Computed values

HfO2 (Pca21), Mg on Hf's site next to interstitial H, charge 0, spin 1/2, about C1 symmetry, nucleus: H with 1 O at 0.98 Å, 1 Mg at 2.16 Å and 1 Hf at 2.52 Å, part of the defect, 2.99 Å from the atom with the most spin by HSE06 hybrid DFT (remark: this charge is never the stable one; the electron may be partly the host's own) → isotropic ¹H HFCC a_iso -0.24 MHz, ¹H dipolar hyperfine coupling T (A∥ = a_iso + 2T) 2.37 MHz, spin density integrated over the atom's Voronoi cell 0.000 electrons
monoclinic ZrO2 (P2_1/c), H–Al defect pair (H_i–Al_Zr), charge +1, spin 1/2, about C1 symmetry, nucleus: H with 1 O at 0.97 Å, part of the defect, 3.08 Å from the atom with the most spin by HSE06 hybrid DFT (remark: a lower, rearranged state exists) → isotropic ¹H HFCC a_iso -0.76 MHz, ¹H dipolar hyperfine coupling T (A∥ = a_iso + 2T) 2.22 MHz, spin density integrated over the atom's Voronoi cell 0.000 electrons
zircon-type HfSiO4, H–F defect pair (H_i–F_O), charge +1, spin 1/2, about C1 symmetry, nucleus: H with 2 O at 1.82 to 2.06 Å, 1 Si at 1.98 Å and 1 F at 2.01 Å, part of the defect and with the most spin by r2SCAN on HSE06 geometries (remark: this charge is never the stable one) → isotropic ¹H HFCC a_iso 1240 MHz, ¹H dipolar hyperfine coupling T (A∥ = a_iso + 2T) 5.17 MHz, spin density integrated over the atom's Voronoi cell 0.623 electrons